First-principles data

r²SCAN-D4//ωB97X-D3(BJ) predicts that the process CF<sub>3</sub>CN(g) + e⁻ → CF<sub>2</sub>CN(g) + F⁺(g) + 2e⁻ (parent molecule: trifluoroacetonitrile) has a thermochemical threshold energy at 0 K of 22.30 eV.
PBE0-D3(BJ)//ωB97X-D3(BJ) predicts that dissociative electron ionisation of an isolated IrOCl<sub>2</sub> molecule into IrOCl⁺, atomic chlorine and 2 outgoing electrons (remark: not checked against measurements) has a thermochemical threshold energy at 0 K of 13.15 eV.
CCSD(T)//ωB97X-D3(BJ) gives the gas-phase dissociative electron attachment e⁻ + AlMe(OMe) → Al(OMe) + CH3⁻ (remark: not checked against measurements) a thermochemical threshold energy at 0 K of 1.28 eV.
CCSD(T)//ωB97X-D3(BJ) predicts that the gas-phase dissociative ionization e⁻ + InMe2(AsH3) → InMe2⁺ + AsH3 + 2 e⁻ (remark: not checked against measurements) has a thermochemical threshold energy at 0 K of 6.02 eV.
ωB97M-V//ωB97X-D3(BJ) gives the gas-phase dissociative ionization e⁻ + Ir(C5Me5)(CO) → Ir(CO) + C5Me5⁺ + 2 e⁻ (remark: not checked against measurements; a ground state's spin is unsure) a thermochemical threshold energy at 0 K of 10.11 eV.
ωB97M-V//ωB97X-D3(BJ) predicts that the gas-phase dissociative ionization e⁻ + AlCl2(hfac) → AlCl2 + hfac⁺ (rearranged) + 2 e⁻ (hfac: hexafluoroacetylacetonato) (remark: not checked against measurements) has a thermochemical threshold energy at 0 K of 15.93 eV.
B2GP-PLYP-D3(BJ)//ωB97X-D3(BJ) predicts that the gas-phase dissociative ionization e⁻ + Ir(Me-amd)(cod) → Ir(cod)⁺ + Me-amd + 2 e⁻ (Me-amd: N,N'-dimethylacetamidinato, cod: 1,5-cyclooctadiene) (remark: not checked against measurements) has a thermochemical threshold energy at 0 K of 10.87 eV.
r²SCAN-D4//ωB97X-D3(BJ) predicts that the gas-phase dissociative electron attachment e⁻ + C6H5Br → C6H4Br⁻ (SMILES Brc1[c]cccc1) + H (parent molecule: bromobenzene) (remark: not checked against measurements) has a thermochemical threshold energy at 0 K of 2.98 eV.